First-principles data

* SiO2 on Si(001) (model 3), Si atom (bonded to 2 O at 1.64 to 1.92 Å and 2 Si at 2.35 to 2.38 Å; 4.1 Å from the defect's centre; 0.9 Å into the Si from the interface) at a Si vacancy (charge 0; 0.6 Å into the Si from the interface) in a stack: HSE06 ΔSCF (remark: atoms' shifts narrowly missed their lab check; one small model of the interface; includes a wider rearrangement of the stack; atoms move off their sites; the frozen core made Si's shifts 12% too large in test molecules) Si 2p CLS vs. the average BE inside defect-free Si 2.20 eV